{"formula": "Ir₄PtAl₅", "sg": "P4/mmm", "xc": "PET-OMAD-S (machine-learned potential)", "remark": "doubtful: it relaxed to a cell whose proportions differ from the given one's by over 8%", "elastic tensor component C44 [GPa]": 121.4, "Poisson's ratio (Voigt–Reuss–Hill average)": 0.326, "speed of sound (longitudinal, polycrystalline) [km s⁻¹]": 4.983, "shear sound speed (polycrystalline) [km s⁻¹]": 2.531, "Debye temperature (elastic) [K]": 354.4}
{"formula": "YRuPdSi₂", "sg": "I4̄m2", "xc": "HSE06", "density of states N(E) averaged over approximately EF ± 0.4 eV [states/eV per atom]": 0.302}